[B2GP-PLYP-D3(BJ)//ωB97X-D3(BJ)] removal of one bromine atom from an isolated ReBr₂ molecule to leave ReBr (remark: not checked against measurements; a ground state's spin is unsure): bond dissociation energy at 0 K = 4.17 eV
[r2SCAN-D4//ωB97X-D3(BJ)] gas-phase dissociation InMe(SiMe3) → InMe + SiMe3 (remark: not checked against measurements): bond dissociation energy at 0 K = 1.09 eV
[ωB97M-V//ωB97X-D3(BJ)] the gas-phase dissociation AsCl → As + Cl (remark: not checked against measurements): bond dissociation energy at 0 K = 3.17 eV
[B2GP-PLYP-D3(BJ)//ωB97X-D3(BJ)] gas-phase dissociation RhCp(CO)(N2) → RhCp(N2) + CO (remark: not checked against measurements; a ground state's spin is unsure): bond dissociation energy at 0 K = 2.58 eV